Calculated properties

Crystal, Space group, Functional, Remark, Bulk modulus [GPa]
MgMnCu4Al2 intermetallic, #123, PET-OMat-S (machine-learned potential), not the ground state, 107